Simulation summary

formula	space group	case	theory	remark	result
HfZrO4	Pc	interstitial H next to W substituting for Hf, net spin 2 μB at charge +1 and 1 μB at charge 0, in a metastable form at charge +1	hybrid DFT (HSE06)	a lower electronic state was found; from an extrapolated curve; such values missed their lab check	relaxation energy (charge 0, from the geometry of charge +1) 2.18 eV
bixbyite In2O3	-	In-site vacancy next to Mg substituting for In, on the In site with 6 O neighbours at a mean 2.18 Å and the In site with 6 O neighbours at a mean 2.19 Å, net spin 2 μB at charge 0 and 1 μB at charge -1	DD-r2SCAN	such values missed their lab check	relaxation energy (charge 0, from the geometry of charge -1) 1.41 eV
alpha-quartz SiO2	P3221	Al on Si's site next to Zr on Si's site, net spin 2 μB at charge +1 and 1 μB at charge 0, in a metastable form at charge +1	HISS	the same atoms are lower as another defect; from an extrapolated curve; such values missed their lab check	relaxation energy (charge +1, from the geometry of charge 0) 1.40 eV; Huang Rhys factor (charge +1, from the geometry of charge 0) 43
monoclinic ZrO2	P21/c	Cl on O's site, on the O site with 3 Zr neighbours at a mean 2.09 Å, net spin 0 μB at charge +1 and 1 μB at charge 0	DFT (r2SCAN)	such values missed their lab check	relaxation energy (charge +1, from the geometry of charge 0) 0.63 eV; Huang Rhys factor (charge +1, from the geometry of charge 0) 12; effective phonon energy (charge +1, along the +1/0 configuration coordinate) 42 meV; effective phonon energy (charge 0, along the +1/0 configuration coordinate) 28 meV